platinum grain-boundary diffusion along the CSL Σ5 (310)[001] symmetric tilt boundary in face-centred cubic copper by RPBE (remark: the same calculation in r2SCAN missed its lab check) → E_m(Pt_Cu–V_Cu) along [001] 0.72 eV, E_m(Pt_Cu–V_Cu) along [13̄0] 0.84 eV, diffusion barrier of the Pt interstitial or interstitialcy along [001] 0.78 eV, diffusion barrier of the Pt interstitial or interstitialcy along [13̄0] 0.92 eV